DFT results

Crystal, Symmetry, Case, Functional, Result
Al3Cu3SeS5, P31m, on the lattice of Sc3Cu3SeS5, HISS, calculated minimum direct energy gap 2.758 eV; harmonic mean of the directional hole effective masses 0.868 mₑ
Cr2 Ge1 Mo1, #40, -, DFT-r2SCAN, cell parameter a 4.658 Å; b 6.659 Å; lattice parameter c 6.670 Å; crystallographic density Dx 8.751 g cm⁻³; ⟨dNN⟩ 2.394 Å; shortest Mo nearest-neighbour distance 2.337 Å